DFT (PBE) gives Cs2PtCl3I3 in R3m a ΔH_f of -1.12 eV atom⁻¹.